{"formula": "Zn6PtRh5", "sg": "Cmmm, orthorhombic", "xc": "DFT (r2SCAN)", "mean Bader charge (Rh) [e]": -0.45, "mean Bader charge (Pt) [e]": -0.77, "mean Bader charge (Zn) [e]": 0.51}
{"formula": "B1 holmium monotelluride", "xc": "r2SCAN+rVV10", "mean Bader charge (Ho) [e]": 1.54, "mean Bader charge (Te) [e]": -1.54}
{"formula": "InRuCe", "sg": "C2/m, monoclinic", "xc": "DFT (r2SCAN)", "mean Bader charge (Ce) [e]": 1.15, "mean Bader charge (Ru) [e]": -0.93, "mean Bader charge (In) [e]": -0.23}
{"formula": "Sr2Ag3InGe4", "sg": "P-4m2", "xc": "DFT (r2SCAN)", "mean Bader charge (Sr) [e]": 1.42, "mean Bader charge (Ag) [e]": -0.41, "mean Bader charge (In) [e]": 0.31, "mean Bader charge (Ge) [e]": -0.48}